Formula  Theory  Remark  Result
amorphous Hf oxynitride with 33% N  r²SCAN  a learned potential made the glass  static relative permittivity εr 23.7
a-C (2.799 g/cm3)  r2SCAN+rVV10  a learned potential made the glass  Young's modulus 517 GPa; average number of nearest neighbors per atom 3.36; mean bond length ⟨d⟩ 1.490 angstrom; formation energy E_f 0.635 eV per atom; hydrostatic pressure P 3.1 GPa
amorphous Ge50In20S30  r2SCAN with HSE06's shift  a learned potential made the glass; this method failed a lab check: Tauc gap, between like materials  theoretical optical band gap (Tauc) 0.461 eV
a-Ge₄₀Ga₂₅Se₃₀Te₅  r²SCAN  a learned potential made the glass  static relative permittivity εr 17.9
a-SiO₀.₃₆₄N₁.₀₉₁  r2SCAN with HSE06's shift  a learned potential made the glass  theoretical optical band gap (Tauc) 4.72 eV; n(633 nm) 1.912
amorphous Ge29Si21Te42Se8  r2SCAN with HSE06's shift  a learned potential made the glass  n(1550 nm) 3.780
amorphous Ge50P15S35  r2SCAN with HSE06's shift  a learned potential made the glass  n(1550 nm) 3.803
a-As₂₀Se₆₀Te₂₀  r2SCAN with HSE06's shift  a learned potential made the glass  n(1550 nm) 3.266
amorphous 87.6SiO₂-6.7B₂O₃-5.6Al₂O₃ (mol%)  r²SCAN  a learned potential made the glass  static relative permittivity εr 3.95
amorphous 70.5SiO₂-15.6B₂O₃-13.9GeO₂ (mol%)  r2SCAN+rVV10  a learned potential made the glass  gravimetric density 2.326 g/cm³; Young's modulus 45.5 GPa; mean cation coordination number 3.72; mean bond length ⟨d⟩ 1.580 angstrom; formation energy E_f -2.70 eV per atom
amorphous Si63K30P7 oxide  r2SCAN+rVV10  a learned potential made the glass  gravimetric density 2.237 g/cm³; Young's modulus 39.8 GPa; mean cation coordination number 4.69; mean bond length ⟨d⟩ 2.112 angstrom; formation energy E_f -2.80 eV per atom
a-Ge₁₉Ga₁₃Se₄₇.₆S₂₀.₄  a learned potential  -  specific mass 3.833 g/cm³; number density of atoms 34.45 atoms/nm³; average number of nearest neighbors per atom 2.714
amorphous 67.5SiO₂-32.5B₂O₃ (mol%)  r2SCAN+rVV10  a learned potential made the glass  gravimetric density 2.013 g/cm³; Young's modulus 35.9 GPa; mean cation coordination number 3.51; mean bond length ⟨d⟩ 1.513 angstrom; formation energy E_f -2.76 eV per atom
amorphous 69.8GeO₂-18.3Ta₂O₅-5.9ZrO₂-5.9TeO₂ (mol%)  r2SCAN with HSE06's shift  a learned potential made the glass  theoretical optical band gap (Tauc) 4.94 eV; n(633 nm) 1.863
amorphous 66.7SiO₂-24Y₂O₃-9.3Al₂O₃ (mol%)  HSE  a learned potential made the glass  theoretical band gap (tail states included) 5.74 eV
amorphous Ge18Te67.2Se14.8  r2SCAN+D3  a learned potential made the glass  theoretical band gap Eg excluding band-tail states 1.03 eV